First-principles data

Crystal & Symmetry & System & Theory & Remark & Result \\
\hline
Lu$_3$InC & #221 & (110) in-plane biaxial strain of -0.8% & LAK & - & electronic density of states near the Fermi level (within about 0.2 eV) 0.095 states/eV per atom \\
Co$_2$Cu$_5$Al & #166 & uniaxial strain ε = +0.75% along [0001] & r2SCAN & - & electronic density of states near the Fermi level (within about 0.2 eV) 0.454 states/eV per atom; spin polarization near E$_F$ -36.83 %; maximum local spin moment 1.936 μB \\
Mo$_3$Ir$_2$NiSi$_3$ & #156 & - & LAK & - & electronic density of states near the Fermi level (within about 0.2 eV) 0.435 states/eV per atom \\
Mn$_3$Fe$_2$Ni$_2$ & #44 & at 5 GPa & HSE06 & - & electronic density of states near the Fermi level (within about 0.2 eV) 0.267 states/eV per atom; spin polarization near E$_F$ -24.02 %; maximum local spin moment 3.703 μB \\
ZrS & #129 & - & LAK & - & electronic density of states near the Fermi level (within about 0.2 eV) 0.643 states/eV per atom; average band velocity magnitude at E$_F$ 4.694 10⁵ m/s \\
RuNi$_2$Pt$_2$Pd & #123 & (001) in-plane biaxial strain of -2% & SCAN+rVV10 & - & electronic density of states near the Fermi level (within about 0.2 eV) 1.099 states/eV per atom; spin polarization near E$_F$ -44.89 %; maximum local spin moment 0.907 μB \\
VCo$_6$Ge & #123 & (001) in-plane biaxial strain of -1.5% & PBEsol & - & electronic density of states near the Fermi level (within about 0.2 eV) 1.210 states/eV per atom; spin polarization near E$_F$ -46.74 %; maximum local spin moment 1.386 μB; elastic strain energy 3.407 meV atom⁻¹; average in-plane stress (σ$_{xx}$ + σ$_{yy}$)/2 (tensile > 0) -3.508 GPa \\
Mg$_3$Pd$_4$Al & #139 & - & SG4 & - & electronic density of states near the Fermi level (within about 0.2 eV) 0.399 states/eV per atom \\
Tm3PbC & Pm-3m & - & PBEsol+SOC & - & electronic density of states near the Fermi level (within about 0.2 eV) 4.798 states/eV per atom; maximum local spin moment 1.299 μB; maximum absolute site-resolved orbital moment m$_{orb}$ 2.304 μB \\
Ba2OsAs2 & I4/mmm & - & r2SCAN & - & electronic density of states near the Fermi level (within about 0.2 eV) 0.457 states/eV per atom; spin polarization near E$_F$ -37.88 %; maximum local spin moment 0.425 μB \\
cubic double perovskite Sr$_2$CrReO$_6$ & - & - & optB86b-vdW+U & doubtful & electronic density of states near the Fermi level (within about 0.2 eV) 0.265 states/eV per atom; spin polarization near E$_F$ -100 %; maximum local spin moment 2.662 μB \\
rutile WO$_2$ & - & (100) in-plane biaxial strain of +1% & SCAN & - & electronic density of states near the Fermi level (within about 0.2 eV) 0.299 states/eV per atom; elastic strain energy 2.205 meV atom⁻¹; average in-plane stress (σ$_{xx}$ + σ$_{yy}$)/2 (tensile > 0) 3.646 GPa \\
ZrFeH & #51 & - & PBEsol & - & electronic density of states near the Fermi level (within about 0.2 eV) 0.466 states/eV per atom; spin polarization near E$_F$ 39.72 %; maximum local spin moment 1.177 μB; magnetocrystalline anisotropy per atom (positive favours an easy axis over an easy plane) -0.014 meV atom⁻¹; MAE per unit volume (positive for easy-axis anisotropy) -0.200 MJ/m³; orbital part of the moment on the most strongly magnetic element 0.032 μB \\
WPt4Ir3 & I4/mmm & - & vdW-DF3-opt1 & - & electronic density of states near the Fermi level (within about 0.2 eV) 1.029 states/eV per atom \\
Mg$_4$TaAg$_5$ & #123 & - & HSE06 & - & electronic density of states near the Fermi level (within about 0.2 eV) 0.298 states/eV per atom \\
Nb & #166 & - & PBEsol & - & electronic density of states near the Fermi level (within about 0.2 eV) 1.338 states/eV per atom; average band velocity magnitude at E$_F$ 4.479 10⁵ m/s \\